r²SCAN ΔSCF on r²SCAN+rVV10 geometries run on bare GaN (101̄0) substrate, O atom (in O4Ru; bonded to Ru, and to 2 Ga of the surface) of reacted RuO4 (split into O3Ru (on Ga and N) and O (on Ga)), adsorbed at an areal density of 1.01/nm² (remark: not checked against measurements; other products may be lower; less sure, as electrons probably drifted into a level that the hole pulls down) finished: O 1s binding energy minus that of O bonded to Ru in gaseous RuO₄ = -4.76 eV, core-hole screening part of the O 1s CLS relative to O bonded to Ru in an isolated RuO₄ molecule = -2.02 eV
HSE06 ΔSCF run on SiO2 on the polar faces of GaN, O atom (bonded to 3 Si at 1.76 to 1.79 Å; 2.4 Å from the defect's centre; 1.3 Å into the amorphous SiO2 from the interface at the N face (000-1) of GaN) at an O vacancy (charge +2; 2.7 Å into the amorphous SiO2 from the interface at the N face (000-1) of GaN) in a stack (remark: atoms' shifts narrowly missed their lab check; one small model of the interface) finished: O 1s binding energy shift relative to the average inside the defect-free amorphous SiO₂ = 2.57 eV
PBEsol ΔSCF on HSE06 geometries run on nitrided SiO₂ layer on (112̄0)-oriented 4H-SiC, O atom (bonded to 1 H at 0.97 Å and 2 Si at 1.74 to 1.75 Å; bonded to the added H; 3.3 Å into the amorphous SiO2 from the interface) at interstitial H (charge +1; 3.1 Å into the amorphous SiO2 from the interface) in a stack (remark: atoms' shifts narrowly missed their lab check; one small model of the interface) finished: O 1s binding energy shift relative to the average inside the defect-free amorphous SiO₂ = 3.82 eV, initial-state contribution to the O 1s core-level shift relative to the mean line position inside defect-free amorphous SiO₂ = 3.62 eV, final-state term in ΔEB(O 1s), taking the interior mean of the defect-free amorphous SiO₂ as zero = 0.20 eV
HSE06 ΔSCF on r²SCAN geometries run on amorphous In-Ga-Zn oxide (In:Ga:Zn = 10:1:1), O atom (neighbours In at 2.05 Å (which has 4 O), Zn at 2.08 Å (5 O), In at 2.20 Å (6 O), In at 2.26 Å (6 O); 1.77 Å from the defect) at an O vacancy (charge +2; the missing O was bonded to 4 In; nearest metals In at 2.0 Å, In at 2.2 Å, In at 2.3 Å, In at 2.3 Å and Ga at 3.4 Å) (remark: not checked against measurements; a learned potential made the glass; without the cell's charged background, about 0.2 eV higher per unit of positive charge) finished: XPS chemical shift ΔEb of the O 1s level relative to its mean in the defect-free film = 0.22 eV